Simulation summary

Q: What does RPBE give for B at the Σ5 (001) twist grain boundary in bcc Mo (1.01 solute atoms per nm²) (remark: the same calculation in r2SCAN missed its lab check)?
A: The ΔE_seg of the lowest-energy segregation site vs. the most stable bulk Mo site (negative = favourable) is -3.17 eV.